Computed values

## gas-phase ion-pair formation e⁻ + EtCOMe → CH3CHC(O)CH3⁺ (rearranged) + H⁻ + e⁻, parent molecule: 2-butanone
r2SCAN-D4//ωB97X-D3(BJ) results
remark: not checked against measurements
minimum energy thermochemically required for the reaction at 0 K: 9.98 eV